Simulation summary

crystal, space group, theory, ΔE_mix vs. R3m MoS2 and R3m MoSe2 [meV/atom]
MoSeS (molybdenum sulfide selenide), No. 6, CHGNet 0.3.0+D3(BJ) (machine-learned potential), -10.64